{"compound": "orthorhombic GeSi₂", "space_group": "Imma", "method": "HSEsol", "calculated energy band gap [eV]": 0.97}
{"compound": "triclinic Na₂LiInBr₂Cl₄", "space_group": "P1", "system": "+1.6% uniaxial strain along [100]", "method": "TASK", "calculated energy band gap [eV]": 4.85}